First-principles data

[HISS] beta-Si3N4 (P63/m), B on Si's site next to Si on N's site, on the N site with 3 Si neighbours at a mean 1.73 Å, net spin 0 μB at charge 0 and 1 μB at charge -1 (remark: the same atoms are lower as another defect; one charge is never the lowest (negative U); this method missed its lab check): charge-state transition level (0/1-) referenced to the VBM = 4.80 eV, charge-state transition level (0/1-) under the CBM = 1.83 eV
[r²SCAN on HSE06 geometries] α-Al2O3 (R-3c), Ga on Al's site next to interstitial Cu, charge +3, spin 1, about C1 symmetry, nucleus: Al with 6 O at 1.80 to 1.99 Å and 1 Cu at 2.28 Å, 2.28 Å from the atom with the most spin: ²⁷Al nuclear quadrupole coupling constant (NQCC) = -0.80 MHz, atomic spin population (Voronoi partitioning) = -0.005 electrons